{"formula": "P", "sg": "Cmce", "case": "black-phosphorus-type structure, axes a < c < b, in tension along [001], other stresses relaxed", "xc": "r2SCAN+rVV10", "transverse strain (along [100], at 15% tensile strain) [%]": -1.7, "transverse strain (along [100], at 17.5% tensile strain) [%]": -1.9, "transverse strain (along [100], at 20% tensile strain) [%]": -2.0, "transverse strain (along [100], at 22.5% tensile strain) [%]": -2.1, "transverse strain (along [100], at 25% tensile strain) [%]": -2.2, "transverse strain (along [100], at 27.5% tensile strain) [%]": -2.2}
{"formula": "Ge", "sg": "Fd-3m", "case": "ordered alloy with In on 1 of 16 Ge sites, neutral Ge15In cell of symmetry F-43m, in tension along [111], other stresses relaxed", "xc": "r²SCAN", "transverse strain (along [1-10], at 1% tensile strain) [%]": -0.2, "transverse strain (along [1-10], at 2.5% tensile strain) [%]": -0.5, "transverse strain (along [1-10], at 5% tensile strain) [%]": -0.9, "transverse strain (along [1-10], at 7.5% tensile strain) [%]": -1.3, "transverse strain (along [1-10], at 10% tensile strain) [%]": -1.5, "transverse strain (along [1-10], at 12.5% tensile strain) [%]": -1.8}